Computed values

[HSE06 on r2SCAN geometries] amorphous In-Zn oxide (In:Zn = 1:2), Zn atom (bonded to 4 O; 2.50 Å from the defect) at interstitial H (charge -1; as H on metal; nearest metals Zn at 1.6 Å, Zn at 1.8 Å, Zn at 2.5 Å, In at 2.9 Å and Zn at 3.3 Å) (remark: such values missed their lab check; a learned potential made the glass; usually not the lowest form at this charge): C_Q (e²qQ/h) of ⁶⁷Zn = 22.9 MHz
[r2SCAN] a-In-Zn-O (cation ratio In:Zn = 2:1), Zn atom (bonded to 4 O; 3.58 Å from the defect) at an O vacancy with one H 2.5 Å away (charge -1; as H on metal; the missing O was bonded to 4 In; the metals nearest to the vacant site are In at 1.6 Å, In at 1.9 Å, In at 2.4 Å, In at 2.6 Å and Zn at 3.6 Å) (remark: such values missed their lab check; a learned potential made the glass; it may ionize in a larger cell; metals trap two of the electrons, and in HSE06 such forms are almost never as stable as charge +1): C_Q (e²qQ/h) of ⁶⁷Zn = 10.3 MHz, electric-field-gradient (EFG) asymmetry η = 0.63
[LAK on r2SCAN geometries] a-In-Zn-O (cation ratio In:Zn = 1:5), Zn atom (bonded to 4 O at 1.96 to 2.04 Å) (the lower in coupling of 2 such), undefected host, quenched structure no. 6 (remark: such values missed their lab check; a learned potential made the glass; the sign means little, as η is near 1): C_Q (e²qQ/h) of ⁶⁷Zn = 15.0 MHz
[LAK on r2SCAN geometries] amorphous 2:3:1 indium-gallium-zinc oxide, Zn atom (bonded to 4 O at 1.87 to 2.11 Å), undefected host, quenched structure no. 4 (remark: such values missed their lab check; a learned potential made the glass): C_Q (e²qQ/h) of ⁶⁷Zn = 29.2 MHz
[r2SCAN with semicore states] a-Ga-Zn-O (cation ratio Ga:Zn = 1:5), Zn atom (bonded to 4 O at 1.95 to 2.08 Å) (the lower in coupling of 2 such), undefected host, quenched structure no. 5 (remark: such values missed their lab check; a learned potential made the glass): C_Q (e²qQ/h) of ⁶⁷Zn = 12.4 MHz
[LAK on r2SCAN geometries] amorphous 1:3:6 indium-gallium-zinc oxide, Zn atom (bonded to 4 O at 1.90 to 2.02 Å), undefected host, quenched structure no. 8 (remark: such values missed their lab check; a learned potential made the glass): C_Q (e²qQ/h) of ⁶⁷Zn = 14.8 MHz
[LAK on r2SCAN geometries] amorphous In-Ga-Zn oxide (In:Ga:Zn = 1:1:2), Zn atom (bonded to 4 O; 3.90 Å from the defect) at an O vacancy holding one H (charge -1; as H on metal; the missing O was bonded to 1 Ga and 2 Zn; nearest metals Zn at 1.6 Å, Ga at 1.7 Å, Zn at 2.1 Å, Zn at 3.2 Å and Ga at 3.3 Å) (remark: such values missed their lab check; a learned potential made the glass; it may ionize in a larger cell; metals trap two of the electrons, and in HSE06 such forms are almost never as stable as charge +1): C_Q (e²qQ/h) of ⁶⁷Zn = -30.6 MHz
[LAK on r2SCAN geometries] amorphous 1:3:2 indium-gallium-zinc oxide, Zn atom (bonded to 4 O; 3.34 Å from the defect) at an O vacancy (charge 0; the missing O was bonded to 2 In and 1 Ga; nearest metals In at 1.3 Å, In at 1.8 Å, Ga at 2.9 Å, Zn at 3.3 Å and Zn at 3.5 Å) (remark: such values missed their lab check; a learned potential made the glass): C_Q (e²qQ/h) of ⁶⁷Zn = 31.2 MHz
[r2SCAN] a-In-Zn-O (cation ratio In:Zn = 1:1), Zn atom (bonded to 4 O; 2.73 Å from the defect) at an O vacancy (charge +2; the missing O was bonded to 2 In and 2 Zn; nearest metals In at 2.1 Å, In at 2.2 Å, Zn at 2.4 Å, Zn at 2.7 Å and Zn at 3.3 Å) (remark: such values missed their lab check; a learned potential made the glass): C_Q (e²qQ/h) of ⁶⁷Zn = -32.8 MHz, electric-field-gradient (EFG) asymmetry η = 0.77
[r2SCAN] amorphous 5:1:6 indium-gallium-zinc oxide, Zn atom (with a share of the trapped electrons; neighbours O at 2.08, 2.11 and 2.17 Å; nearest metal Zn at 2.60 Å; 1.56 Å from the defect) at an O vacancy (charge 0; the missing O was bonded to 4 Zn; nearest metals Zn at 1.6 Å, Zn at 1.6 Å, Zn at 1.7 Å, Zn at 2.1 Å and Ga at 3.5 Å) (remark: such values missed their lab check; a learned potential made the glass): C_Q (e²qQ/h) of ⁶⁷Zn = 14.1 MHz, electric-field-gradient (EFG) asymmetry η = 0.62
[r2SCAN with semicore states] amorphous In-Zn oxide (In:Zn = 1:3), Zn atom (bonded to 4 O at 1.95 to 1.97 Å), defect-free, quenched sample 6 (remark: such values missed their lab check; a learned potential made the glass): C_Q (e²qQ/h) of ⁶⁷Zn = 11.5 MHz
[r2SCAN with semicore states] amorphous 2:1:3 indium-gallium-zinc oxide, Zn atom (bonded to 5 O at 1.95 to 2.41 Å), undefected host, quenched structure no. 4 (remark: such values missed their lab check; a learned potential made the glass): C_Q (e²qQ/h) of ⁶⁷Zn = 17.7 MHz
[r2SCAN] a-Ga-Zn-O (cation ratio Ga:Zn = 5:1), Zn atom (bonded to 5 O; 2.81 Å from the defect) at an O vacancy holding two H (charge +2; as one H on metal and a hydroxyl; the missing O was bonded to 3 Ga; nearest metals Ga at 1.9 Å, Ga at 2.0 Å, Ga at 2.1 Å, Zn at 3.0 Å and Ga at 3.1 Å) (remark: such values missed their lab check; a learned potential made the glass): C_Q (e²qQ/h) of ⁶⁷Zn = -8.3 MHz, electric-field-gradient (EFG) asymmetry η = 0.87
[r2SCAN] amorphous 2:1:2 indium-gallium-zinc oxide, Zn atom (with a share of the trapped electrons; neighbours O at 2.05, 2.07 and 2.13 Å; nearest metal Ga at 2.46 Å; 1.16 Å from the defect) at an O vacancy (charge 0; the missing O was bonded to 1 Ga and 3 Zn; nearest metals Zn at 1.2 Å, Ga at 1.9 Å, Zn at 2.3 Å, Zn at 2.6 Å and Zn at 3.6 Å) (remark: such values missed their lab check; a learned potential made the glass): C_Q (e²qQ/h) of ⁶⁷Zn = 31.0 MHz, electric-field-gradient (EFG) asymmetry η = 0.32
[r2SCAN] amorphous Ga-Zn oxide (Ga:Zn = 1:2), Zn atom (bonded to 3 O; 2.13 Å from the defect) at an O vacancy holding two H (charge +2; as one H on metal and a hydroxyl; the missing O was bonded to 4 Zn; nearest metals Zn at 1.8 Å, Zn at 1.9 Å, Zn at 2.1 Å, Zn at 2.4 Å and Zn at 3.4 Å) (remark: such values missed their lab check; a learned potential made the glass): C_Q (e²qQ/h) of ⁶⁷Zn = 46.2 MHz, electric-field-gradient (EFG) asymmetry η = 0.56
[HSE06 on r2SCAN geometries] a-Ga-Zn-O (cation ratio Ga:Zn = 2:1), Zn atom (bonded to 4 O; 3.57 Å from the defect) at an O vacancy (charge 0; the missing O was bonded to 2 Ga and 1 Zn; nearest metals Ga at 1.4 Å, Ga at 1.5 Å, Zn at 2.1 Å, Zn at 3.1 Å and Ga at 3.1 Å) (remark: such values missed their lab check; a learned potential made the glass): C_Q (e²qQ/h) of ⁶⁷Zn = -23.5 MHz
[r2SCAN] a-Ga-Zn-O (cation ratio Ga:Zn = 1:1), Zn atom (bonded to 4 O; 2.86 Å from the defect) at interstitial H (charge +1; as a hydroxyl; nearest metals Zn at 2.2 Å, Zn at 2.5 Å, Ga at 2.7 Å, Zn at 2.7 Å and Ga at 2.8 Å) (remark: such values missed their lab check; a learned potential made the glass; includes a lasting rearrangement of the glass): C_Q (e²qQ/h) of ⁶⁷Zn = 18.3 MHz, electric-field-gradient (EFG) asymmetry η = 0.37
[HSE06 on r2SCAN geometries] amorphous In-Ga-Zn oxide (In:Ga:Zn = 1:4:1), Zn atom (bonded to 4 O; 3.38 Å from the defect) at an O vacancy holding two H (charge 0; as two H on metals; the missing O was bonded to 3 Ga and 1 Zn; nearest metals Ga at 1.7 Å, Ga at 2.0 Å, Ga at 2.4 Å, Zn at 2.7 Å and Ga at 3.5 Å) (remark: such values missed their lab check; a learned potential made the glass): C_Q (e²qQ/h) of ⁶⁷Zn = -25.2 MHz
[HSE06 on r2SCAN geometries] amorphous-phase InGaZnO4, Zn atom (bonded to 4 O; 3.80 Å from the defect) at an O vacancy with one H 2.2 Å away (charge -1; as H on metal; the missing O was bonded to 1 In, 1 Ga and 1 Zn; the metals nearest to the vacant site are In at 1.6 Å, Ga at 1.7 Å, Zn at 2.5 Å, Zn at 2.7 Å and Ga at 3.7 Å) (remark: such values missed their lab check; a learned potential made the glass; metals trap two of the electrons, and in HSE06 such forms are almost never as stable as charge +1): C_Q (e²qQ/h) of ⁶⁷Zn = 21.2 MHz
[LAK on r2SCAN geometries] amorphous 3:2:1 indium-gallium-zinc oxide, Zn atom (bonded to 4 O at 1.91 to 2.15 Å), undefected host, quenched structure no. 3 (remark: such values missed their lab check; a learned potential made the glass): C_Q (e²qQ/h) of ⁶⁷Zn = 30.4 MHz
[HSE06 on r2SCAN geometries] amorphous 5:1:3 indium-gallium-zinc oxide, Zn atom (bonded to 5 O; to 4 O without the defect; 1.55 Å from the defect) at an O vacancy with one H 3.7 Å away (charge +1; as H on metal; the missing O was bonded to 3 In and 1 Zn; the metals nearest to the vacant site are Zn at 1.6 Å, In at 2.1 Å, In at 2.6 Å, Zn at 3.0 Å and In at 3.0 Å) (remark: such values missed their lab check; a learned potential made the glass; the sign means little, as η is near 1): C_Q (e²qQ/h) of ⁶⁷Zn = -6.9 MHz